DFT results

Compound	Symmetry	System	Theory	Calculated largest E_g near the Fermi energy [eV]	Calculated ε(lowest unoccupied) − ε(highest occupied) [eV]
Al₄P₃Sb	R3m	neutral vacant aluminum site (site 4 of 4), 32-atom cell	GGA-PBE	0.446	0.000